Calculated properties

bromellite (BeO), (Li_{Be} + V_{O}) complex, charge -1, atom: Be with 3 O at 1.66 to 1.69 Å, 1.6 Å from the defect by r2SCAN (remark: leaves out electrons in basins with no nucleus) -> ground-state Bader charge of Be 1.37 e, shift in the QTAIM atomic charge of Be from its value in the defect-free crystal -0.35 e